{"formula": "tetragonal ZnAl2S4 (zinc thioaluminate)", "sg": "I-4", "case": "(110) face, terminated by half a plane of AlS2 over ZnAlS2, from the bulk band edges", "xc": "DFT-HSE06", "electron affinity (EA) [eV]": 3.71}
{"formula": "monoclinic hafnium oxide", "case": "defect pair of silicon at the hafnium position and an oxygen monovacancy", "xc": "DFT-HSE06", "remark": "some electrons of Si_Hf(-2) may be the host's own", "pair binding energy for (Si_Hf–V_O)^{2-} from Si_Hf^{2-} + V_O^{0} (positive means attraction) [eV]": 0.78}
{"formula": "ZnPtAsO6", "sg": "P-31c", "case": "(10-12) surface, ending in 2 O over O", "xc": "DFT-r2SCAN", "mean tensile surface stress (τ11 + τ22)/2 [N/m]": 1.7}
{"formula": "monoclinic V5Mo2(001) slab", "sg": "C2/m", "case": "terminated by half a plane of V over V, Mo, V, V and Mo", "xc": "DFT-r2SCAN", "vacuum work function [eV]": 3.87}
{"formula": "Gd4Zr3O12", "sg": "P-1", "case": "(111) surface, ending in O over O and O", "xc": "DFT-r2SCAN", "surface relaxation Δz of the outer O atoms (relative to the slab center, outward positive) [Å]": -0.48}
{"formula": "tetragonal ordered Mg0.25Zn0.75Se", "sg": "I-42m", "case": "zinc monovacancy, Wyckoff position 4d (0, 0.5, 0.25)", "xc": "r²SCAN with HSE06 band edges", "remark": "further charges may be stable", "number of unpaired spins in charge state +2": 0.00, "number of unpaired spins in charge state -1": 1, "number of unpaired spins in charge state -2": 0.00}
{"formula": "monoclinic Pb2CdO2Cl2(001) slab", "sg": "C2/m", "case": "terminated by Cl over Pb", "xc": "r²SCAN+rVV10", "E_cleav [meV/Å^2]": 23.8, "mean tensile surface stress (τ11 + τ22)/2 [N/m]": 0.1}
{"formula": "rhombohedral NaBS2 (sodium metathioborate)", "sg": "R-3c", "case": "(10-11) face, terminated by S over BS, from the bulk band edges", "xc": "DFT-r2SCAN", "electron affinity (EA) [eV]": 3.25}